r2SCAN+SOC gives a substitutional vanadium impurity at the Zr site in Si2Zr [C2/c] (1 in 10) a D(E) averaged from about 0.4 eV below to about 0.4 eV above E_F of 0.308 states/eV per atom. AM05 gives a substitutional Ca impurity at the K site in HfK2O6Ta [Fm-3m] (1 in 8) a D(E) averaged from about 0.4 eV below to about 0.4 eV above E_F of 0.410 states/eV per atom. LDA gives the (100) surface of InGa3Al2N6 [C2] (14.4 Å film) an ionization energy of 5.97 eV. r2SCAN+D3(BJ) gives CdCu2GeSSe3 [Cm] a formation energy of -0.44 eV atom⁻¹. PET-OMat-S+D3(BJ) (machine-learned potential) gives a substitutional Te impurity at the I site (site 2 of 3) in ClI2Zr [Amm2] (1 in 16) an energy of substitution of 0.83 eV. HSE06 predicts that AlInLa2Pd4 [P-3m1] has a computed band gap E_g of 0.00 eV. LDA gives the (010) surface of Ga5PAs3Sb [Imm2] (8.1 Å film) an electron affinity (EA) of 4.09 eV. BEEF-vdW predicts that AuLaS2 [R-3m] has a computed direct gap E_g,dir of 2.525 eV. PBEsol gives F6MoSr [R-3] a formation energy of -3.00 eV atom⁻¹. vdW-DF3-opt2 gives BrCl3Li8O2 [Amm2] a mean atomic volume of 13.6 Å^3/atom. r2SCAN gives the (110) surface of CoNi3Cu2 [P4mm] (7.0 Å film) an average nearest-neighbor distance of 2.408 Å, a slab thickness between the outermost nuclei of 5.267 Å and a shortest interatomic distance of 2.359 Å. In experiments on undoped As2Te3 (C2/m), the band gap is 1.0 eV (298 K). MS0 predicts that Rh substituting for As (3-fold site) in alpha-As2Te3 [C2/m] (1 in 12) (remark: doubtful) has a computed maximum bandgap in the neighbourhood of the Fermi energy of 0.464 eV and a computed energy of the lowest unoccupied state relative to the highest occupied state of 0.464 eV.